Compound, Space group, Case, Theory, Density of states within about 0.2 eV of the Fermi level [states/eV per atom]
niobium tin carbide MAX phase, P63/mmc, -, r2SCAN meta-GGA, 0.416
Ir2B3, P63/mmc, in the Co2B3 lattice, HSE06 hybrid DFT, 0.196